Calculated properties

bare (100) face of TiN vs. amorphous SiO2 with 4.1 OH per nm², initial uptake of RuO4 after the inhibitor trimethoxy(propyl)silane (100 Pa; a layer with a one-molecule gap in each cell wherever it stays), precursor partial pressure 10 Pa by transition-state theory on rev-vdW-DF2//r2SCAN+rVV10 (no better than guessing on published processes) (remark: this method missed its lab check on sticking probabilities; first steps on ideal surfaces, not a film's selectivity; one patch of a glass that a learned potential made; the limits are for a further step that takes 1 s or no time; the slab has a lower form; this approach missed its lab check on selectivity; uptake on TiN(100) may be too high) => lower limit of the base-10 logarithm of the rate of uptake on TiN(100) relative to that on SiO2 at 150 °C 12.2, lower limit of the base-10 logarithm of the rate of uptake on TiN(100) relative to that on SiO2 at 250 °C 10.7, lower limit of the base-10 logarithm of the rate of uptake on TiN(100) relative to that on SiO2 at 350 °C 9.6, upper estimate of the log10 relative uptake rate, TiN (100) versus SiO2, at 150 °C 24.7, upper estimate of the log10 relative uptake rate, TiN (100) versus SiO2, at 250 °C 23.1, upper estimate of the log10 relative uptake rate, TiN (100) versus SiO2, at 350 °C 21.9
Ga-doped wurtzite Zn0.67Mg0.33O with Ga on 12.5% of cation sites and charge-compensating vacancies on 6.25% of cation sites, fully relaxed, single Zn23Mg16Ga6O48 SQS by DFT (LDA) (remark: not checked against measurements) => static dielectric tensor component ε_11 = ε_22 at constant strain (3 ∥ c) 7.47, low-frequency dielectric constant for E ∥ c, clamped cell 10.29